Formula; Method; Remark; ΔH‡ (298 K), one step [kJ/mol]
gas-phase reaction Hf(OiPr)4 → HfH(OiPr)3 + Me2CO; ωB97M(2)//PBE0-D3(BJ); "not checked against measurements; the saddle lies below the separated products"; 180.4